Simulation summary

At the r2SCAN on HSE06 geometries level, an Al_{Ti} center in anatase O2Ti (I4_1/amd) (charge +1, spin 1, about Cs symmetry, nucleus: Ti with 6 O at 1.85 to 2.10 Å, 2.1 Å from the atom with the most spin) (remark: a lower, rearranged state exists) shows a ⁴⁷Ti QCC of 23.3 MHz and a Voronoi atomic spin population ρ of -0.025 electrons.